First-principles data

Crystal  Case  Method  Remark  Ground-state Bader charge of Hf [e]  Bader atomic charge q(Hf) in the core-hole final state, hole charge counted [e]
hydroxylated monoclinic HfO2(001), with 7.6 bridging OH per nm²  surface Hf atom (bonded to 6 O, and to F of the adsorbate; 1.2 Å below the adsorbate-free surface's top heavy atom) beside intact adsorbed hexafluoroacetylacetone (enol), coverage 0.95 per nm²  r2SCAN on r2SCAN+rVV10 geometries  at best metastable, as a reacted form is lower  2.65  2.80